| compound | symmetry | case | theory | Mg insertion capacity [mAh/g] |
|---|---|---|---|---|
| MnScTi₄Se₁₂ | P3̄1m | element: Mg | r2SCAN+rVV10 | 42 |
| MnTi₂Se₆ | P3̄1m | element: Mg | r2SCAN+rVV10 | 83 |
| MnTi₃Se₆S₂ | C2/m | element: Mg | r2SCAN+rVV10 | 70 |